First-principles data

amorphous InGaZnO4 of low density (5.24 g/cm³), O atom (bonded to 1 In and 2 Zn at 1.90 to 2.05 Å), defect-free, quenched sample 2 / r2SCAN with semicore states (remark: such values missed their lab check; a learned potential made the glass; the sign means little, as η is near 1) / C_Q (e²qQ/h) of ¹⁷O -4.83 MHz
amorphous In-Ga-Zn-O (In:Ga:Zn = 1:2:1), O atom (bonded to 1 In, 1 Ga and 2 Zn; 3.95 Å from the defect) at an O vacancy holding one H (charge -1; as H on metal; the missing O was bonded to 1 In, 1 Ga and 1 Zn; nearest metals Ga at 1.7 Å, In at 2.1 Å, Zn at 2.5 Å, Ga at 2.9 Å and Ga at 3.1 Å) / LAK on r2SCAN geometries (remark: such values missed their lab check; a learned potential made the glass; it may ionize in a larger cell; metals trap two of the electrons, and in HSE06 such forms are almost never as stable as charge +1) / C_Q (e²qQ/h) of ¹⁷O -1.88 MHz
amorphous InZnO_x (In/Zn = 1/3), O atom (bonded to 2 In and 2 Zn; 3.28 Å from the defect) at an O vacancy (charge 0; the missing O was bonded to 1 In and 3 Zn; nearest metals Zn at 1.8 Å, Zn at 1.8 Å, Zn at 1.8 Å, In at 2.2 Å and Zn at 3.1 Å) / LAK on r2SCAN geometries (remark: such values missed their lab check; a learned potential made the glass; includes a lasting rearrangement of the glass) / C_Q (e²qQ/h) of ¹⁷O 1.63 MHz
amorphous In-Ga-Zn oxide (In:Ga:Zn = 2:1:1), O atom (bonded to 1 In, 2 Ga and 1 Zn; 3.73 Å from the defect) at interstitial H (charge +1; as a hydroxyl; nearest metals Zn at 2.2 Å, Ga at 2.4 Å, Zn at 2.4 Å, In at 2.6 Å and In at 2.8 Å) / LAK on r2SCAN geometries (remark: such values missed their lab check; a learned potential made the glass) / C_Q (e²qQ/h) of ¹⁷O 3.57 MHz